Computed values

ordered Sc0.125Al0.875N (space group Cm), substitutional Si impurity at the N site, ordered alloy, substitution at a 2a site surrounded by 4 aluminum atoms on average 1.94 Å away, grown to best favour this substitution, with silicon and nitrogen chemical potentials of 0 and -2.61 eV referenced to the pure elements
functional: r2SCAN with HSE06 band edges
remark: the host itself is unstable; the chemical potentials are unsure; not checked against measurements
formation energy in the +2 charge state with the Fermi level at the valence band maximum: 1.06 eV
formation energy in the +1 charge state with the Fermi level at the valence band maximum: 2.58 eV
formation energy in the 0 charge state with the Fermi level at the valence band maximum: 4.83 eV
formation energy in the -1 charge state with the Fermi level at the valence band maximum: 7.71 eV
formation energy in the -2 charge state with the Fermi level at the valence band maximum: 13.49 eV
energy of defect formation with the Fermi level at the gap centre: 4.83 eV

wurtzite ZnO (space group P6_3mc), substitutional Na impurity at the Zn site, optimal growth conditions for doping, Na at -1.72 eV and Zn at -2.18 eV on a chemical-potential scale where the pure elements are 0
functional: r2SCAN with HSE06 band edges
remark: not checked against measurements
formation energy in the -1 charge state with the Fermi level at the valence band maximum: 2.35 eV
energy of defect formation with the Fermi level at the gap centre: 1.08 eV

zincblende GaAs (space group F-43m), Zn interstitial defect, dopant-favourable growth limit, μ_Zn − μ_Zn(elemental) = 0 eV
functional: r2SCAN with HSE06 band edges
remark: a lower state may be missing; not checked against measurements
formation energy in the +2 charge state with the Fermi level at the valence band maximum: 1.01 eV
formation energy in the +1 charge state with the Fermi level at the valence band maximum: 1.86 eV
formation energy in the 0 charge state with the Fermi level at the valence band maximum: 2.96 eV
energy of defect formation with the Fermi level at the gap centre: 2.37 eV

wurtzite CdS (space group P63mc), O on S's site, in the growth that favours it most, with chemical potentials relative to the elements of -1.98 eV for O and -0.92 eV for S
functional: r2SCAN+rVV10 with HSE06 band edges
remark: not checked against measurements
formation energy in the +2 charge state with the Fermi level at the valence band maximum: 1.37 eV
formation energy in the 0 charge state with the Fermi level at the valence band maximum: 0.60 eV
energy of defect formation with the Fermi level at the gap centre: 0.60 eV

α-AlF3, Ru interstitial defect, using elemental reference phases for the atomic chemical potentials
functional: hybrid DFT (HSE06)
remark: a lower state may be missing; a hybrid suits this metal reservoir poorly; not checked against measurements
formation energy in the -2 charge state with the Fermi level at the valence band maximum: 26.95 eV

InAl7N8 (space group Cm), interstitial Na, an ordered alloy, with chemical potentials relative to the elements of -0.84 eV for Na
functional: r2SCAN with HSE06 band edges
remark: a lower state may be missing; not checked against measurements
formation energy in the +1 charge state with the Fermi level at the valence band maximum: 1.93 eV
formation energy in the -1 charge state with the Fermi level at the valence band maximum: 11.70 eV
energy of defect formation with the Fermi level at the gap centre: 4.19 eV

rutile TiO2 (space group P42/mnm), Mn on Ti's site, in the growth that favours it most, with chemical potentials relative to the elements of -4 eV for Mn and -7.76 eV for Ti
functional: r2SCAN with HSE06 band edges
remark: a lower state may be missing; not checked against measurements
formation energy in the +3 charge state with the Fermi level at the valence band maximum: -0.23 eV
formation energy in the +2 charge state with the Fermi level at the valence band maximum: 0.41 eV

rhombohedral GeTe, Ar interstitial defect, dopant-favourable growth limit, μ_Ar − μ_Ar(elemental) = 0 eV
functional: r2SCAN+rVV10 with HSE06 band edges
remark: a lower state may be missing; not checked against measurements
formation energy in the +2 charge state with the Fermi level at the valence band maximum: 2.98 eV